MACE-MPA-0 (machine-learned potential) run on Zr₆AlO (R3̄) finished: formation enthalpy = -0.8 eV atom⁻¹
B3LYP run on Sc₂InN₃ (I4/mmm), under biaxial strain of +0.75% in the (001) plane finished: calculated VBM–CBM gap = 2.1 eV